Simulation summary

1. SnGe<sub>2</sub>O<sub>6</sub> (C2/c): MPB, on r2SCAN with the gap of HSE06 minimum wavelength for anomalous GVD in a waveguide 682 nm